Calculated properties

crystal  space group  theory  result  measured
niobium oxide (Nb2O5)  #19  r2SCAN shifted to the HSE06 gap  refractive index at 589 nm (along a) 2.20; refractive index at 589 nm (along b) 2.12; refractive index at 589 nm (along c) 2.18  Nb2O5 (B, C2/c): refractive index 2.64 (at 632.8 nm)
cobalt manganese germanide (Co2MnGe)  #123  r2SCAN  wavelength (dip in reflectance) 570 nm; reflectance (dip in reflectance) 47 %  -